DFT results

| Crystal | Symmetry | System | Method | Mean nearest-neighbour (NN) spacing [Å] | Distance between the top and bottom atomic planes of the slab [Å] | Minimum distance between any two atoms [Å] |
|---|---|---|---|---|---|---|
| CuPt-ordered InGaSb2 | R3m | (11-20) surface, 4.5 Å film | DFT-PBEsol | 2.660 | 3.050 | 2.608 |
| Hf1 N3 Ti2 (10-10) surface | P-3m1, no. 164 | 10.6 Å thick | DFT-PBEsol | 2.042 | 9.389 | 1.944 |